Simulation summary

crystal; case; theory; remark; result
a free-standing (011) film of 8 cation layers cut from polar orthorhombic (Pca21) Hf0.5Zr0.5O2; polar axis c, Hf and Zr in alternate planes, with 3 NH3 taken up on each face per 37 Å² cell; r2SCAN+rVV10; not checked against measurements; "mean bond length in cation layer 7 (counted from the polarization's positive face) 2.134 Å; mean bond length in cation layer 8 (counted from the polarization's positive face) 2.157 Å"
a free-standing (001) film of 8 cation layers cut from polar orthorhombic (Pca21) ZrO2; polar axis c, with 2 H2O taken up on each face per 27 Å² cell, faces named by its polarization as cut; r2SCAN+rVV10; "not checked against measurements; the film left that phase as it relaxed, and what it became depends on the search"; "mean bond length in cation layer 7 (counted from the polarization's positive face) 2.127 Å; mean bond length in cation layer 8 (counted from the polarization's positive face) 2.130 Å"
unsupported 8-cation-layer HfO₂ (-101) slab cleaved from the monoclinic P21/c phase; H₂O adsorbed on both faces, 3 per 35 Å² on each; r2SCAN+rVV10; "not checked against measurements; sensitive to the arrangement of H"; "mean bond length in cation layer 7 (counted from the face with the higher vacuum level) 2.119 Å; mean bond length in cation layer 8 (counted from the face with the higher vacuum level) 2.123 Å"